Calculated properties

bare W(110), surface W atom (bonded to 10 W, and to N of the adsorbate; level with the adsorbate-free surface's top heavy atom) beside reacted N2O (split into N2 (on W) and O (on W)), coverage 0.88 per nm²; r2SCAN+rVV10 (remark: other products may be lower); shortest bond length W-W: 2.67 Å; longest bond length W-W: 3.20 Å; bond length W-N (to the adsorbate): 2.03 Å